First-principles data

TiAg₂CaO₄ (C2/c) by HSE06 → calculated band gap 3.1 eV
Ta2CuAl3 (P63/mmc) by r2SCAN, from the Fermi surface → directionally averaged Drude plasma energy 2.50 eV